Calculated properties

Calculations on the (001) surface of La5YIr3 [Cm] (slab: large) with RPBE yield an adsorption energy of O by RPBE of -1.97 eV, an adsorption energy of OH by RPBE of -1.60 eV and an adsorption energy of O less that of OH by RPBE of -0.38 eV.
Calculations on In5Se [C2/m] with RPBE (remark: relaxed again to a c axis 7% longer than its try's) yield an adsorption energy of O by RPBE of 0.44 eV, an adsorption energy of CO by RPBE of -0.03 eV and an adsorption energy of O less that of CO by RPBE of 0.47 eV.
With RPBE, we obtain for the (001) surface of TiV5W3Ag [Pmma] an adsorption energy of O by RPBE of 0.37 eV.
Calculations on the (10-1) surface of LiCo3O6 [C2/m] with RPBE (remark: relaxed again to a c axis 6% longer than its try's) yield an adsorption energy of O by RPBE of 2.77 eV, an adsorption energy of Cl by RPBE of 0.62 eV and an adsorption energy of O less that of Cl by RPBE of 2.15 eV.
With RPBE, we obtain for a (001) slab of Sc3ON2 [No. 71] an adsorption energy of O by RPBE of -0.53 eV.
Calculations on the (111) surface of Tl2Rh2O7 [Fd-3m] with RPBE yield an adsorption energy of O by RPBE of 2.55 eV, an adsorption energy of Cl by RPBE of 0.10 eV and an adsorption energy of O less that of Cl by RPBE of 2.45 eV.
With RPBE, we obtain for a (11-21) slab of SmIrIn [No. 189] an adsorption energy of O by RPBE of -1.19 eV.
With RPBE, we obtain for the (001) surface of Pd3Cu21Ag2Au10 [C2/m] (slab: large) (remark: relaxed again to a volume 9% larger than its try's) an adsorption energy of O by RPBE of 2.76 eV, an adsorption energy of OOH by RPBE of 4.38 eV and an adsorption energy of O less that of OOH by RPBE of -1.61 eV.
With RPBE, we obtain for the (112) surface of SmRh2Ge2 [I4/mmm] an adsorption energy of O by RPBE of 0.07 eV, an adsorption energy of CO by RPBE of -1.49 eV and an adsorption energy of O less that of CO by RPBE of 1.56 eV.
Calculations on the (001) surface of PrNi7 [C2/m] with RPBE yield an adsorption energy of O by RPBE of -0.85 eV.
Calculations on the (001) surface of MnCoNiGe [P21/m] with RPBE yield an adsorption energy of O by RPBE of 0.11 eV, an adsorption energy of C by RPBE of 1.87 eV and an adsorption energy of C less that of O by RPBE of 1.76 eV.
Calculations on AgAu2 [No. 71] with RPBE yield an adsorption energy of O by RPBE of 2.56 eV, an adsorption energy of S by RPBE of -0.06 eV and an adsorption energy of O less that of S by RPBE of 2.62 eV.
With RPBE, we obtain for the (01-12) surface of TiWC2 [R3m] an adsorption energy of O by RPBE of -1.51 eV.
With RPBE, we obtain for the (01-12) surface of CrRhO3 [R-3] an adsorption energy of O by RPBE of 0.52 eV, an adsorption energy of CO by RPBE of -1.83 eV and an adsorption energy of O less that of CO by RPBE of 2.35 eV.
Calculations on the (100) surface of Ni2Se3 [Pbcn] (slab: large) with RPBE yield an adsorption energy of O by RPBE of 2.09 eV, an adsorption energy of OOH by RPBE of 4.24 eV and an adsorption energy of O less that of OOH by RPBE of -2.15 eV.
Calculations on the (111) surface of fcc Fe [Fm-3m] with RPBE yield an adsorption energy of O by RPBE of -0.90 eV.
With RPBE, we obtain for a (010) slab of YPd5Hg4 [No. 65] (slab: large) an adsorption energy of O by RPBE of 2.31 eV.
With RPBE, we obtain for a (310) slab of Fe2PN3 [No. 36] an adsorption energy of O by RPBE of -0.42 eV, an adsorption energy of CO by RPBE of -0.90 eV and an adsorption energy of O less that of CO by RPBE of 0.49 eV.
With RPBE, we obtain for a (001) slab of NaNi34Zn23GaGe5 [No. 65] an adsorption energy of O by RPBE of 0.16 eV, an adsorption energy of CO by RPBE of -1.49 eV and an adsorption energy of O less that of CO by RPBE of 1.65 eV.
With RPBE, we obtain for a (0001) slab of Ti3TeS4 [No. 166] (slab: large) an adsorption energy of O by RPBE of 2.15 eV, an adsorption energy of OOH by RPBE of 4.88 eV and an adsorption energy of O less that of OOH by RPBE of -2.73 eV.